Computed values

We ran G₀W₀@r2SCAN on As2 Ga2 Na1 (space group R-3m) and found that its lifetime of electrons at 2 eV by G0W0 is 15.6 fs, its inelastic mean free path of electrons at 2 eV by G0W0 is 8.7 nm, its inelastic mean free path of electrons at 5 eV by G0W0 is 1.7 nm, its lifetime of holes at 2 eV by G0W0 is 2.6 fs and its inelastic mean free path of holes at 2 eV by G0W0 is 1.4 nm. When Ga12 Hg1 P4 Rb4 Sb6 (space group I-43m) is calculated with HSE06, the theoretical least direct gap is 1.24 eV. When Co4Be16Al3 (space group P-43m) is calculated with r²SCAN, the shear modulus is 151 GPa and the Young's modulus is 334 GPa. We ran Meep, on r2SCAN on Ag3 In14 Rh13 (space group P-3m1) and found that its contrast of the mask's dense lines is 97.8 % and its mask's difference in best focus between two pitches is 5.4 nm. We ran r2SCAN+rVV10 on Mg1 Se4 Sn1 Tl2 (space group I-42m) (temperature: 300) and found that its lattice thermal conductivity in its best direction at 300 K by the Boltzmann equation in r2SCAN is 0.95 W/(m K), its mean lattice thermal conductivity with one isotope of each element at 300 K by the Boltzmann equation in r2SCAN is 0.53 W/(m K), its share of the heat-carrying phonons' scattering that is by four-phonon collisions at 300 K by the Boltzmann equation in r2SCAN is 30.0 %, its free path beyond which half of the heat is carried at 300 K by the Boltzmann equation in r2SCAN is 3.7 nm, its lattice thermal conductivity along a at 300 K by the Boltzmann equation in r2SCAN is 0.31 W/(m K) and its lattice thermal conductivity along b at 300 K by the Boltzmann equation in r2SCAN is 0.31 W/(m K). When F1 N1 O2 (space group Cc) is calculated with BSE on r2SCAN, the linear dichroism of the F K edge is 8.85 Mb and the depth of the F K edge's first peak under the conduction band by the Bethe-Salpeter equation is 6.2 eV. When Cs1 Li1 O12 Si4 V2 (space group C2/m) is calculated with r2SCAN+U, the volume is 12.6 Å³ per atom. When Hg1 N1 Si1 (space group P-3m1) is calculated with r2SCAN+rVV10, the volume is 16.2 Å³ per atom. When Li6 Mo1 O6 (space group R-3) is calculated with TASK, the theoretical excess of the least direct gap over the band gap in TASK is 0.05 eV. We ran r²SCAN on B15 Ta16 (space group C2) and found that its lowest plasma frequency of any direction is 2.01 eV, its highest plasma frequency of any direction is 2.88 eV, its plasma frequency along a is 2.88 eV, its plasma frequency along b is 2.01 eV, its plasma frequency along c is 2.50 eV and its root-mean-square Fermi velocity is 3.33 10⁵ m/s. We ran r²SCAN on SrCu9Au4 (space group P-31m) and found that its bulk modulus is 87 GPa. When Ta1 W8 (space group I4/mmm) is calculated with r²SCAN, the volume is 16.1 Å³ per atom. When S1 Si8 Zn1 (space group R3m) is calculated with r²SCAN, the formation energy is -0.13 eV per atom. We ran linear response in r2SCAN on B4 Mg1 Sc1 (space group Pmma) and found that its electron-phonon coupling λ in r2SCAN is 0.25. We ran r²SCAN on the (01-12) surface of Ni2 O3 (space group R-3c) and found that its work function is 5.58 eV. We ran rev-vdW-DF2 on Nb2 Si1 Te4 (space group P21/c) and found that its formation energy is -0.48 eV per atom.